Calculated properties

We ran MS-PBEl on a fluorine-on-nitrogen substitution in N2 Pt1 (space group Pa-3, No. 205) (1 of 16 replaced) (remark: doubtful: the moment doesn't fit the electron count, so bands are partly filled on this k-mesh) and found that its theoretical maximum gap around the Fermi energy is 0.356 eV and its theoretical HOMO-LUMO gap is 0.000 eV. We ran r²SCAN on Ge1 Ir1 La1 N1 (space group P4/nmm, No. 129) and found that its mean atomic volume is 17 Å3/atom.